Calculated properties

rhombohedral RbNa2AcI6 (R3), V_I[0] center (3-fold site), 30-atom supercell, elemental reference states; r2SCAN+rVV10 (remark: doubtful: it includes the strain energy of another functional's geometry); defect formation energy: 4.22 eV
monoclinic AsSeCl (C2/m), As_Se[0] center, 36-atom supercell, elemental reference states; DFT-LDA (remark: doubtful: it includes the strain energy of another functional's geometry); defect formation energy: 1.13 eV
Co2PtCu2 (Immm), (110) surface, 6.3 Å film; r2SCAN meta-GGA; E_vac − EF: 5.05 eV
Ta4CN (C2/m); MACE-MPA-0 (machine-learned potential); volume per atom: 13.6 Å³/atom
tetragonal Ta2Se (P4/nmm); r2SCAN+D3(BJ); density of states within about 0.4 eV of the Fermi energy: 0.544 states/eV per atom
orthorhombic In2Au4BiSb (Amm2); DFT (PBEsol); density of states within about 0.4 eV of the Fermi energy: 0.379 states/eV per atom
trigonal Cu3Ru3Nb2 (P-3m1); PET-OMat-S (machine-learned potential); G_Hill: 72.09 GPa; Young's modulus E in the Hill approximation: 191.6 GPa; c11: 296.6 GPa; c12: 151.3 GPa; c13: 120.5 GPa; c33: 303.6 GPa
orthorhombic Pd2Ge3 (Pnma), (001) facet, film thickness 9.5 Å; HSE06 hybrid DFT; E_vac − EF: 4.56 eV